formula; functional; shortest C-Mo distance (adsorbate C, surface Mo) [Å]; shortest N-Mo distance (adsorbate N, surface Mo) [Å]; length of the longest C-H bond within the adsorbed species [Å]; length of the longest C-N bond within the adsorbed species [Å]
CH3NCH adsorbed on the Mo(111) surface; rev-vdW-DF2; 2.13; 2.25; 1.14; 1.48